Q: What does PBE give for a freestanding sheet of Bi4S3Te3 (uniaxially strained in-plane by +3%, normal to a shortest lattice vector, remaining dimensions unchanged)?
A: The mh* (harmonic average over directions) is 0.592 m_e.